When AgCu2Sn4 (space group C2/m) (on the lattice of NiCu2Sn4) is calculated with LDA, the DOS within ~0.2 eV of E_F is 0.340 states/eV per atom.
When CoNbRh2 (space group P4/mmm) is calculated with HSE06, the mean atomic volume is 13.4 Å³ per atom.